Simulation summary

crystal	space group	theory	result
trigonal strontium tin tungsten oxide (SrSnWO₆)	#149	PET-OMat-S (machine-learned potential)	cell volume per atom 15.1 Å³ per atom
hexagonal Cu2 Gd2 Ge1 Sn1	#187	DFT-PBEsol	polycrystalline transverse sound velocity 2.438 km/s; elastic Debye temperature θ_D 295.4 K